First-principles data

HSE06 predicts that Ba2PbTe3 (space group P-3m1, trigonal) has an elastic modulus C33 of 50.14 GPa, an elastic modulus C44 of 28.28 GPa, a polycrystalline Poisson's ratio ν (Hill average) of 0.263, a polycrystalline longitudinal sound velocity of 3.157 km s⁻¹, an isotropic aggregate VS of 1.789 km s⁻¹ and a θD from elastic constants of 172.5 K.
PBEsol predicts that Ca2SiO4 (space group I4/mmm, tetragonal) (at 16 GPa) has an elastic modulus C33 of 441.6 GPa, an elastic modulus C44 of 110.2 GPa, a polycrystalline Poisson's ratio ν (Hill average) of 0.269, a polycrystalline longitudinal sound velocity of 9.919 km s⁻¹, an isotropic aggregate VS of 5.574 km s⁻¹ and a θD from elastic constants of 864.3 K.
PBEsol gives LaCdPSe (space group R-3m, rhombohedral) an elastic modulus C33 of 15.51 GPa, an elastic modulus C44 of 18.71 GPa, a polycrystalline Poisson's ratio ν (Hill average) of 0.284, a polycrystalline longitudinal sound velocity of 2.764 km s⁻¹, an isotropic aggregate VS of 1.518 km s⁻¹ and a θD from elastic constants of 169.6 K.
r2SCAN predicts that KIrTe2 (space group R-3m, rhombohedral) has an elastic modulus C33 of 52.99 GPa, an elastic modulus C44 of 21.80 GPa, a polycrystalline Poisson's ratio ν (Hill average) of 0.262, a polycrystalline longitudinal sound velocity of 3.466 km s⁻¹, an isotropic aggregate VS of 1.967 km s⁻¹ and a θD from elastic constants of 213.9 K.
PBEsol gives LaLuCu2O4 (space group P-3m1, trigonal) an elastic modulus C33 of 249.5 GPa, an elastic modulus C44 of 10.67 GPa, a polycrystalline Poisson's ratio ν (Hill average) of 0.392, a polycrystalline longitudinal sound velocity of 4.892 km s⁻¹, an isotropic aggregate VS of 2.065 km s⁻¹ and a θD from elastic constants of 275.3 K.
PBEsol gives TaWB (space group P4/mbm, tetragonal) an elastic modulus C33 of 493.9 GPa, an elastic modulus C44 of 173.9 GPa, a polycrystalline Poisson's ratio ν (Hill average) of 0.246, a polycrystalline longitudinal sound velocity of 5.747 km s⁻¹, an isotropic aggregate VS of 3.334 km s⁻¹ and a θD from elastic constants of 471.5 K.
HSE06 predicts that MgCd2HgS4 (space group P3m1, trigonal) has an elastic modulus C33 of 94.86 GPa, an elastic modulus C44 of 16.49 GPa, a polycrystalline Poisson's ratio ν (Hill average) of 0.357, a polycrystalline longitudinal sound velocity of 4.193 km s⁻¹, an isotropic aggregate VS of 1.977 km s⁻¹ and a θD from elastic constants of 226.7 K.
PBEsol predicts that MgCoGe (space group P4/nmm, tetragonal) has an elastic modulus C33 of 165.9 GPa, an elastic modulus C44 of 39.10 GPa, a polycrystalline Poisson's ratio ν (Hill average) of 0.281, a polycrystalline longitudinal sound velocity of 5.437 km s⁻¹, an isotropic aggregate VS of 2.998 km s⁻¹ and a θD from elastic constants of 402.9 K.
PBEsol gives MgTl2CdF6 (space group P4/mmm, tetragonal) an elastic modulus C33 of 119.4 GPa, an elastic modulus C44 of 17.90 GPa, a polycrystalline Poisson's ratio ν (Hill average) of 0.340, a polycrystalline longitudinal sound velocity of 3.838 km s⁻¹, an isotropic aggregate VS of 1.889 km s⁻¹ and a θD from elastic constants of 254.2 K.
PBEsol gives IrNiSi (space group P4/nmm, tetragonal) an elastic modulus C33 of 429.2 GPa, an elastic modulus C44 of 71.13 GPa, a polycrystalline Poisson's ratio ν (Hill average) of 0.369, a polycrystalline longitudinal sound velocity of 5.364 km s⁻¹, an isotropic aggregate VS of 2.444 km s⁻¹ and a θD from elastic constants of 356.4 K.
r2SCAN gives Hg2SiSe4 (space group I-42m, tetragonal) (on the lattice of Hg2SiS4) an elastic modulus C33 of 61.44 GPa, an elastic modulus C44 of 18.40 GPa, a polycrystalline Poisson's ratio ν (Hill average) of 0.397, a polycrystalline longitudinal sound velocity of 3.168 km s⁻¹, an isotropic aggregate VS of 1.310 km s⁻¹ and a θD from elastic constants of 151.2 K.
PBEsol predicts that TiW5Al2 (space group P-4m2, tetragonal) has an elastic modulus C33 of 451.1 GPa, an elastic modulus C44 of 108.9 GPa, a polycrystalline Poisson's ratio ν (Hill average) of 0.271, a polycrystalline longitudinal sound velocity of 5.461 km s⁻¹, an isotropic aggregate VS of 3.060 km s⁻¹ and a θD from elastic constants of 409.3 K.
r2SCAN gives NbW4Cr5 (space group P4/mmm) an elastic modulus C33 of 507.0 GPa, an elastic modulus C44 of 98.99 GPa, a polycrystalline Poisson's ratio ν (Hill average) of 0.304, a polycrystalline longitudinal sound velocity of 5.851 km s⁻¹, an isotropic aggregate VS of 3.103 km s⁻¹ and a θD from elastic constants of 430.0 K.
r2SCAN+rVV10 gives Ta2Pt2Se5Te3 (space group P3m1) an elastic modulus C33 of 29.53 GPa, an elastic modulus C44 of 13.62 GPa and a polycrystalline Poisson's ratio ν (Hill average) of 0.247.
PBEsol gives Sr3In3Ge2TaO14 (space group P321, trigonal) an elastic modulus C33 of 182.2 GPa, an elastic modulus C44 of 18.30 GPa, a polycrystalline Poisson's ratio ν (Hill average) of 0.419, a polycrystalline longitudinal sound velocity of 4.480 km s⁻¹, an isotropic aggregate VS of 1.675 km s⁻¹ and a θD from elastic constants of 230.8 K.
HSE06 predicts that LaOs2Cd2C (space group P4/mmm) has an elastic modulus C33 of 194.4 GPa, an elastic modulus C44 of 80.75 GPa, a polycrystalline Poisson's ratio ν (Hill average) of 0.276, a polycrystalline longitudinal sound velocity of 4.805 km s⁻¹, an isotropic aggregate VS of 2.675 km s⁻¹ and a θD from elastic constants of 339.0 K.
r2SCAN+rVV10 gives NbW2MoSe8 (space group P3m1) an elastic modulus C33 of 49.94 GPa, an elastic modulus C44 of 14.18 GPa and a polycrystalline Poisson's ratio ν (Hill average) of 0.229.
r2SCAN predicts that Nb3WMo4 (space group P4/mmm, tetragonal) has an elastic modulus C33 of 423.9 GPa, an elastic modulus C44 of 70.05 GPa, a polycrystalline Poisson's ratio ν (Hill average) of 0.328, a polycrystalline longitudinal sound velocity of 5.849 km s⁻¹, an isotropic aggregate VS of 2.958 km s⁻¹ and a θD from elastic constants of 388.3 K.
PBEsol gives Cs4HgP2 (space group R-3m, rhombohedral) an elastic modulus C33 of 32.69 GPa, an elastic modulus C44 of 4.62 GPa, a polycrystalline Poisson's ratio ν (Hill average) of 0.305, a polycrystalline longitudinal sound velocity of 2.291 km s⁻¹, an isotropic aggregate VS of 1.214 km s⁻¹ and a θD from elastic constants of 115.1 K.
PBEsol gives BiOF (space group R-3m) an elastic modulus C33 of 99.80 GPa, an elastic modulus C44 of 33.91 GPa, a polycrystalline Poisson's ratio ν (Hill average) of 0.305, a polycrystalline longitudinal sound velocity of 3.845 km s⁻¹, an isotropic aggregate VS of 2.036 km s⁻¹ and a θD from elastic constants of 272.8 K.
r2SCAN gives In3AlNSb3 (space group P3m1) an elastic modulus C33 of 109.0 GPa, an elastic modulus C44 of 19.55 GPa, a polycrystalline Poisson's ratio ν (Hill average) of 0.374, an empirical Vickers hardness estimate of 2.185 GPa, a polycrystalline longitudinal sound velocity of 3.625 km s⁻¹ and an isotropic aggregate VS of 1.626 km s⁻¹.
r2SCAN predicts that TaIr3Ga2 (space group P4/mmm, tetragonal) (at 5 GPa) has an elastic modulus C33 of 425.5 GPa, an elastic modulus C44 of 139.2 GPa, a polycrystalline Poisson's ratio ν (Hill average) of 0.308, a polycrystalline longitudinal sound velocity of 5.139 km s⁻¹, an isotropic aggregate VS of 2.706 km s⁻¹ and a θD from elastic constants of 372.1 K.
r2SCAN predicts that MgBeGe2P4 (space group I-4, tetragonal) (on the lattice of MgBeSi2P4) has an elastic modulus C33 of 143.3 GPa, an elastic modulus C44 of 63.74 GPa, a polycrystalline Poisson's ratio ν (Hill average) of 0.289, a polycrystalline longitudinal sound velocity of 6.970 km s⁻¹, an isotropic aggregate VS of 3.796 km s⁻¹ and a θD from elastic constants of 474.7 K.
PBEsol predicts that InAl5As4Bi2 (space group P3m1, trigonal) has an elastic modulus C33 of 101.3 GPa, an elastic modulus C44 of 17.01 GPa, a polycrystalline Poisson's ratio ν (Hill average) of 0.334, a polycrystalline longitudinal sound velocity of 4.071 km s⁻¹, an isotropic aggregate VS of 2.033 km s⁻¹ and a θD from elastic constants of 227.9 K.
BEEF-vdW predicts that WCo2Ni (space group P4/mmm) has an elastic modulus C33 of 375.2 GPa, an elastic modulus C44 of 168.3 GPa, a polycrystalline Poisson's ratio ν (Hill average) of 0.282, a polycrystalline longitudinal sound velocity of 5.842 km s⁻¹, an isotropic aggregate VS of 3.219 km s⁻¹ and a θD from elastic constants of 469.0 K.
GFN1-xTB (tight binding) predicts that GeSi5C6 (space group P-4m2, tetragonal) (on the lattice of SnSi5C6) has an elastic modulus C33 of 313.7 GPa, an elastic modulus C44 of 165.9 GPa, a polycrystalline Poisson's ratio ν (Hill average) of 0.216, a polycrystalline longitudinal sound velocity of 10.31 km s⁻¹, an isotropic aggregate VS of 6.208 km s⁻¹ and a θD from elastic constants of 903.1 K.
r2SCAN gives Sc4Ag2HgAl (space group R-3m, rhombohedral) an elastic modulus C33 of 162.6 GPa, an elastic modulus C44 of 31.33 GPa, a polycrystalline Poisson's ratio ν (Hill average) of 0.328, a polycrystalline longitudinal sound velocity of 4.555 km s⁻¹, an isotropic aggregate VS of 2.306 km s⁻¹ and a θD from elastic constants of 282.2 K.
PBEsol predicts that Mg2ZnO3 (space group P-3m1, trigonal) has an elastic modulus C33 of 330.9 GPa, an elastic modulus C44 of 81.56 GPa, a polycrystalline Poisson's ratio ν (Hill average) of 0.259, a polycrystalline longitudinal sound velocity of 7.947 km s⁻¹, an isotropic aggregate VS of 4.534 km s⁻¹ and a θD from elastic constants of 709.0 K.
r2SCAN gives Pt2Ni3Ge4 (space group P3m1) an elastic modulus C33 of 254.4 GPa, an elastic modulus C44 of 51.99 GPa, a polycrystalline Poisson's ratio ν (Hill average) of 0.360, a polycrystalline longitudinal sound velocity of 4.619 km s⁻¹, an isotropic aggregate VS of 2.161 km s⁻¹ and a θD from elastic constants of 295.7 K.
HSE03 gives LaCoIn6 (space group P4/mmm, tetragonal) an elastic modulus C33 of 91.64 GPa, an elastic modulus C44 of 27.11 GPa, a polycrystalline Poisson's ratio ν (Hill average) of 0.310, a polycrystalline longitudinal sound velocity of 3.666 km s⁻¹, an isotropic aggregate VS of 1.922 km s⁻¹ and a θD from elastic constants of 221.2 K.
PBEsol predicts that B6PAs3Sb2 (space group P3m1, trigonal) has an elastic modulus C33 of 314.8 GPa, an elastic modulus C44 of 99.26 GPa, a polycrystalline Poisson's ratio ν (Hill average) of 0.168, an empirical Vickers hardness estimate of 16.55 GPa, a polycrystalline longitudinal sound velocity of 7.195 km s⁻¹ and an isotropic aggregate VS of 4.543 km s⁻¹.
r2SCAN+rVV10 predicts that SiSb4Se7 (space group P-3m1, trigonal) (on the lattice of SiBi4Se7) has an elastic modulus C33 of 18.85 GPa, an elastic modulus C44 of 12.35 GPa and a polycrystalline Poisson's ratio ν (Hill average) of 0.183.